Co$_3$NiTe$_8$ in R$\bar{3}$ by r2SCAN => theoretical density 8.286 g/cc, ⟨d$_{NN}$⟩ 2.590 angstrom, unit-cell parameter a 8.949 angstrom, unit cell dimension c 10.89 angstrom, average bond length from Ni to its 6 closest atoms 2.642 angstrom, average bond length from Co to its 6 closest atoms 2.589 angstrom